Computed values

formula & symmetry & case & theory & energy relative to the P3m1 order with 38% unlike pairs [meV/atom] \\
\hline
MgZnSe2 & P3m1 & 50% unlike-species pairs, P3m1 ordering & PET-MAD-S 1.6+D3(BJ) (machine-learned potential) & 3.069 \\